| Crystal | Space group | System | observed | Functional | Remark | Surface energy per unit area [J/m²] |
|---|---|---|---|---|---|---|
| CdMgS2 | P3m1 | (11-20) surface, 6.1 Å film | - | PET-OMAD-S (machine-learned potential) | - | 0.50 |
| ZrTa2C3 | Immm | (001) surface, 14.5 Å film | - | PBE | - | 3.64 |
| CdMnZnTe$_3$ (010) | Imm2 | 8.8 Å film | - | PW91+U | doubtful: it includes the strain energy of another functional's geometry | 0.25 |
| MnFeNi2 | I-4m2 | (100) surface, 5.2 Å film | - | PBEsol | not the ground state | 2.61 |
| Ca2N | R-3m | (11-20) surface, 5.3 Å film | - | PBEsol | - | 0.95 |
| ordered Ta$_{0.5}$Nb$_{0.5}$N (100) | Imm2 | 7.2 Å film | - | SevenNet-0 (machine-learned potential) | - | 2.37 |
| ordered In$_{0.75}$Ga$_{0.25}$Te (010) | P-1 | 7.0 Å film | - | PET-OMat-S (machine-learned potential) | - | 0.31 |
| rock-salt cadmium monoxide (001) | - | 7.0 Å film | CdO (Fm-3m): mean surface energy 0.5 J/m² (rough surface enthalpy from heat of dissolution of powder, heat of solution calorimetry) | PW91 | doubtful: it includes the strain energy of another functional's geometry | 0.58 |
| Cd$_2$HgZn$_2$S$_5$ (11-20) | R3m | 8.0 Å film | - | LDA | doubtful: it includes the strain energy of another functional's geometry | 0.43 |
| Ga$_2$AsBi (11-20) | R3m | 10.5 Å film | - | LDA | - | 0.51 |
| Cr$_2$In (100) | I4/mmm | 9.0 Å film | - | r2SCAN+rVV10 | doubtful: it includes the strain energy of another functional's geometry | 2.15 |
| Ti$_2$Mo$_2$CN (100) | I-4m2 | 4.2 Å film | - | PBEsol | - | 2.10 |
| Ti2NbN3 | P-3m1 | (10-10) surface, 7.8 Å film | - | MACE-MPA-0 (machine-learned potential) | - | 2.44 |
| NbWC$_2$ (110) | P4/mmm | 8.8 Å film | - | PBE | doubtful: it includes the strain energy of another functional's geometry | 1.17 |
| ordered In0.25Ga0.25Al0.5N | P3m1 | (11-20) face, 8.1 Å thin film | - | LDA | doubtful: it includes the strain energy of another functional's geometry | 1.81 |
| Ga5N2P2As | R3m | (11-20) surface, 7.2 Å film | - | LDA | - | 0.54 |